Calculated properties

Formula, Method, Remark, d-band centroid of outermost-layer Cr measured from the Fermi level [eV], d-band centroid of outermost-layer Cu measured from the Fermi level [eV]
Cu(100) with a top layer of composition Cu0.75Cr0.25, DFT (PBEsol), the added element's arrangement is assumed, 0.44, -2.53